Computed values

AlSBr (space group R3m); MS0 (remark: doubtful: it includes the strain energy of another functional's geometry); energy difference ΔE with respect to the P21/m phase 22.41 meV/atom
KHCl2 (space group #166); r2SCAN+rVV10; energy difference ΔE with respect to the P21/m phase 14.23 meV/atom
CoRhAs2 (space group Pmn21); LDA (remark: doubtful: it includes the strain energy of another functional's geometry); energy difference ΔE with respect to the P21/m phase 32.90 meV/atom
La-Ni-Cu compound La2NiCu (space group #225); HSE06 (remark: doubtful: it includes the strain energy of another functional's geometry); energy difference ΔE with respect to the P21/m phase 58.23 meV/atom
Cs-K-Mg-Pb compound CsKMgPb (space group #40); WC (remark: doubtful: it includes the strain energy of another functional's geometry); energy difference ΔE with respect to the P21/m phase 6.40 meV/atom
SrYAuS3 (strontium yttrium gold sulfide) (space group #63); r²SCAN; energy difference ΔE with respect to the P21/m phase 4.51 meV/atom
SrScAgTe3 (strontium scandium silver telluride) (space group #12); WC; energy difference ΔE with respect to the P21/m phase 64.53 meV/atom
Sr2PdAg (space group P4/mmm); vdW-DF3-opt1 (remark: doubtful: it includes the strain energy of another functional's geometry); energy difference ΔE with respect to the P21/m phase 38.45 meV/atom